DFT results

## ordered Cd0.75Hg0.25S0.25Te0.75 [Pm, #6]
PBEsol results
lattice constant a: 7.320 Å
lattice constant b: 4.467 Å
lattice constant c: 7.729 Å
density: 6.260 g/cm³
mean distance to the nearest neighbour: 2.663 Å
β of the conventional cell: 90.17 °